Q: What does PBE give for GaAuSe<sub>2</sub> (P3m1, trigonal)?
A: The mean NN distance is 2.515 angstrom, the cell length a is 4.263 angstrom and the ⟨d⟩ from the Ga site to its 4 NNs is 2.589 angstrom.

Q: What does PW91 give for Ni<sub>3</sub>Pt<sub>3</sub>CoMn (P4mm, tetragonal)?
A: The mean density of states in a window of roughly ±0.2 eV centred on E<sub>F</sub> is 1.181 states/eV per atom, the spin polarization near E<sub>F</sub> is -48.19 % and the maximum local spin moment is 3.344 μB.

Task: estimate the MACE-MPA-0 (machine-learned potential) result for Y2ScAlO6 (P4/mmm).
Answer: E<sub>f</sub> -3.2 eV/atom

Q: What does PBE+U give for CoBe<sub>3</sub>RbF<sub>9</sub> (P-6c2, hexagonal)?
A: The E<sub>f</sub> is -3.3 eV/atom.

Task: estimate the PBEsol result for AlGa<sub>2</sub>InAs<sub>4</sub> (Pm, monoclinic).
Answer: volumetric mass density 5.019 g/cm^3, mean NN distance 2.474 angstrom, cell length a 5.759 angstrom, lattice constant b 4.080 angstrom, lattice constant c 8.179 angstrom and β angle of the conventional unit cell 90.04 degrees

Task: estimate the PBEsol result for HfSi2O6 (C222) (remark: doubtful).
Answer: hole conductivity effective mass (directional harmonic mean) 1.957 m_0

Task: estimate the PBE result for erbium monoarsenide (ErAs) (Fm-3m, cubic) (remark: without LO-TO splitting).
Answer: highest optical phonon frequency at Γ 158 1/cm

Q: What does LDA give for ZnMg<sub>5</sub>O<sub>6</sub> (C2/m, monoclinic)?
A: The m<sub>e</sub>* is 0.33 m_0.

Q: What does PBE give for Ti<sub>2</sub>BiLiO<sub>6</sub> (R3, rhombohedral) (remark: doubtful)?
A: The m<sub>e</sub>* is 1.61 m_0.

Task: estimate the PBE result for an isolated sheet of tungsten(IV) sulfide (WS<sub>2</sub>) (uniaxial ε = +1.5% along the shortest lattice translation).
Answer: workfunction 5.7 eV

Experiment gives BN (F-43m) a band gap of 6.4 eV (cubic).
Task: estimate the GW (G0W0@PBE) result for c-boron nitride.
Answer: calculated band gap E<sub>g</sub> 6.1 eV

Q: What does MACE-MPA-0 (machine-learned potential) give for Mg2Pt3O8 (R-3m) (+3% biaxial strain in the (10-10) plane)?
A: The volume is 12 A^3/atom.

Q: What does PBE give for BiFeSb (P2<sub>1</sub>/c, monoclinic)?
A: The cell length a is 6.787 angstrom, the lattice constant b is 6.648 angstrom, the lattice constant c is 6.790 angstrom and the β angle of the conventional unit cell is 119.0 degrees.

Task: estimate the SevenNet-l3i5 (machine-learned potential) result for B2 MoTa (under biaxial strain of +0.5% in the (111) plane).
Answer: volume 17 A^3/atom

Q: What does r2SCAN give for SnHfPb<sub>2</sub>O<sub>6</sub> (P4/mmm, tetragonal) (remark: doubtful: it includes the strain energy of another functional's geometry)?
A: The E<sub>f</sub> is -2.2 eV/atom.

Q: What does PBEsol give for HgCdS<sub>2</sub> (P-4m2, tetragonal) (under biaxial strain of -0.75% in the (001) plane) (remark: without LO-TO splitting)?
A: The highest optical phonon frequency at Γ is 282 1/cm.